Calculated properties

PBEsol + SOC predicts that Sb3 Si1 Zr5 [#193] has a median phonon energy weighted by contribution to the resistivity at 77 K of 16 meV.